## Ge2BiGaTe5 (R3m)
MS2 results
electronic density of states near the Fermi level (within about 0.2 eV): 0.309 states/eV per atom